{"formula": "H-terminated Si(100)-(2×1) (one H per dimer atom)", "case": "Cl atom (bonded to Mo; Cl-Mo 2.27 Å) of intact adsorbed MoOCl4, coverage 0.85 per nm²", "xc": "PBEsol ΔSCF on r2SCAN+rVV10 geometries", "remark": "its lab check passed, but had no case like this; partly dissociated, with a bond stretched by over 18%; at best metastable, as a reacted form is lower; a bond of the surface opens", "Cl 2p3/2 BE (vs. E_vac of the adsorbate-free surface, one-point calibration to experiment) [eV]": 203.07}
{"formula": "amorphous HfO2 with 6.7 OH per nm²", "case": "Cl atom (bonded to Hf of the surface) of reacted SiH3Cl (split into SiH3 (on O) and Cl (on Hf)), coverage 0.84 per nm²", "xc": "HSE06 ΔSCF on r2SCAN+rVV10 geometries", "remark": "its lab check passed, but had no case like this; one small patch, and a learned potential made the glass; other products may be lower", "Cl 2p3/2 BE (vs. E_vac of the adsorbate-free surface, one-point calibration to experiment) [eV]": 202.82}
{"formula": "uncovered (111) face of copper", "case": "Cl atom (in AlCl2; bonded to Al, and to Cu of the surface) of the adsorbed product of the step AlCl3 → AlCl2* + Cl*, coverage 1.14 per nm²", "xc": "r2SCAN ΔSCF on r2SCAN+rVV10 geometries", "remark": "its lab check passed, but had no case like this; the product may have lower forms", "BE(Cl 2p3/2) relative to the Fermi edge with single-line experimental calibration [eV]": 198.51}
{"formula": "bare W(110)", "case": "Cl atom (bonded to 3 W of the surface; one of 4 alike) of reacted SnCl4 (split into Sn (on W) and 4 × Cl (on W)), coverage 0.88 per nm²", "xc": "r2SCAN ΔSCF on r2SCAN+rVV10 geometries", "remark": "its lab check passed, but had no case like this; other products may be lower", "BE(Cl 2p3/2) relative to the Fermi edge with single-line experimental calibration [eV]": 199.57}
{"formula": "hydroxylated α-Al2O3(0001), with 15.3 bridging OH per nm²", "case": "Cl atom (in Cl2OV; bonded to V; accepting an H bond from O; Cl-V 2.24 Å) of the adsorbed product of the step O-H* + VOCl3 → O-VOCl2* + HCl, coverage 0.73 per nm²", "xc": "PBEsol ΔSCF on r2SCAN+rVV10 geometries", "remark": "its lab check passed, but had no case like this; the product may have lower forms", "Cl 2p3/2 BE (vs. E_vac of the adsorbate-free surface, one-point calibration to experiment) [eV]": 202.62}
{"formula": "hydroxylated monoclinic ZrO₂(1̄11) surface (4.5 bridging OH/nm²)", "case": "Cl atom (bonded to Ta, and to Zr of the surface) of intact adsorbed TaCl5, coverage 0.75 per nm²", "xc": "PBEsol ΔSCF on r2SCAN+rVV10 geometries", "remark": "its lab check passed, but had no case like this; a bond of the surface opens", "Cl 2p3/2 BE (vs. E_vac of the adsorbate-free surface, one-point calibration to experiment) [eV]": 203.43}
{"formula": "uncovered (111) face of platinum", "case": "Cl atom (bonded to 3 Pt of the surface) of adsorbed atomic Cl, coverage 0.94 per nm²", "xc": "RPBE ΔSCF on r2SCAN+rVV10 geometries", "BE(Cl 2p3/2) relative to the Fermi edge with single-line experimental calibration [eV]": 198.58}
{"formula": "Ge(100)-(2×1), with one H on each dimer atom", "case": "Cl atom (bonded to Ge of the surface; one of 2 alike) of reacted Cl2 (split into 2 × Cl (on Ge)), coverage 0.78 per nm²", "xc": "r2SCAN ΔSCF on r2SCAN+rVV10 geometries", "remark": "other products may be lower", "Cl 2p3/2 BE (vs. E_vac of the adsorbate-free surface, one-point calibration to experiment) [eV]": 203.19}
{"formula": "uncovered (110) face of tantalum", "case": "Cl atom (bonded to 3 Ta of the surface) of reacted AlMe2Cl (split into C2H5Al (on Ta), H (on Ta) and Cl (on Ta)), coverage 0.81 per nm²", "xc": "r2SCAN ΔSCF on r2SCAN+rVV10 geometries", "remark": "its lab check passed, but had no case like this; other products may be lower", "BE(Cl 2p3/2) relative to the Fermi edge with single-line experimental calibration [eV]": 199.74}
{"formula": "bare Pd(111)", "case": "Cl atom (bonded to 3 Pd of the surface; one of 2 alike) of reacted Si2Cl6 (split into Cl3Si (on Pd), 2 × Cl (on Pd) and ClSi (on Pd)), coverage 0.95 per nm²", "xc": "RPBE ΔSCF on r2SCAN+rVV10 geometries", "remark": "its lab check passed, but had no case like this; other products may be lower", "BE(Cl 2p3/2) relative to the Fermi edge with single-line experimental calibration [eV]": 197.97}
{"formula": "bare h-La₂O₃(0001)", "case": "Cl atom (in Cl2HSi; bonded to Si, and to La of the surface; one of 2 alike) of reacted SiHCl3 (split into Cl2HSi (on La and O) and Cl (on La)), coverage 0.83 per nm²", "xc": "r2SCAN ΔSCF on r2SCAN+rVV10 geometries", "remark": "its lab check passed, but had no case like this; other products may be lower; a little less sure, as it converged slowly", "Cl 2p3/2 BE (vs. E_vac of the adsorbate-free surface, one-point calibration to experiment) [eV]": 204.73}
{"formula": "bare Ir(111)", "case": "Cl atom (bonded to W; Cl-W 2.35 Å) of intact adsorbed WCl6, coverage 0.98 per nm²", "xc": "PBEsol ΔSCF on r2SCAN+rVV10 geometries", "remark": "its lab check passed, but had no case like this; at best metastable, as a reacted form is lower; a charge-transfer final state, so the main line may lie higher", "BE(Cl 2p3/2) relative to the Fermi edge with single-line experimental calibration [eV]": 197.52}
{"formula": "clean CoSi₂(111) surface with Si–Co–Si trilayer termination", "case": "Cl atom (bonded to Si and Co of the surface; one of 2 alike) of reacted SnCl4 (split into Cl2Sn (on Co and Si) and 2 × Cl (on Co and Si)), coverage 0.91 per nm²", "xc": "r2SCAN ΔSCF on r2SCAN+rVV10 geometries", "remark": "its lab check passed, but had no case like this; other products may be lower", "BE(Cl 2p3/2) relative to the Fermi edge with single-line experimental calibration [eV]": 198.86}
{"formula": "bare β-Si₃N₄ (0001) surface", "case": "Cl atom (bonded to Si of the surface) of the adsorbed product of the step SiCl3* → SiCl2* + Cl* (earlier: Si2Cl6 dissociates at its bond to SiCl3; SiCl3 = trichlorosilyl), coverage 0.67 per nm²", "xc": "PBEsol ΔSCF on r2SCAN+rVV10 geometries", "remark": "its lab check passed, but had no case like this; the surface is metastable, as it has a lower form; the product may have lower forms", "Cl 2p3/2 BE (vs. E_vac of the adsorbate-free surface, one-point calibration to experiment) [eV]": 204.41}
{"formula": "clean anatase-TiO₂(101) slab", "case": "Cl atom (bonded to Mo; one of 2 alike) of intact adsorbed MoOCl4, coverage 0.86 per nm²", "xc": "PBEsol ΔSCF on r2SCAN+rVV10 geometries", "remark": "its lab check passed, but had no case like this; partly dissociated, with a bond stretched by over 18%; at best metastable, as a reacted form is lower; less sure, as electrons probably drifted into a level that the hole pulls down", "Cl 2p3/2 BE (vs. E_vac of the adsorbate-free surface, one-point calibration to experiment) [eV]": 203.96}
{"formula": "SiO₂ on (110)-oriented Si", "case": "added Cl atom (bonded to 1 Si at 2.01 Å; 4.9 Å into the amorphous SiO2 from the interface) at a Si dangling bond (backed by three O) with added Cl (charge 0; 4.6 Å into the amorphous SiO2 from the interface) in a stack", "xc": "HSE06 ΔSCF", "remark": "atoms' shifts narrowly missed their lab check; one small model of the interface", "Cl 2p3/2 BE (vs. Si VBM, calibrated to one measured peak) [eV]": 199.15}